Calculated properties

[DFT (r2SCAN)] cubic In₂O₃, Si–O complex (Si_In–Oᵢ), charge -1, C1 symmetry, local vibrational mode: the 5th highest of 6 found about its light atoms, mostly of atoms other than the defect's Si and O (remark: its lab check passed, but had no case like this; further local modes may be missing): Δω_harm (¹⁶O → ¹⁸O at the defect O) = -0.8 cm⁻¹, Δω_harm (¹⁶O → ¹⁸O, one O at 2.48 Å from the defect O) = -23.5 cm⁻¹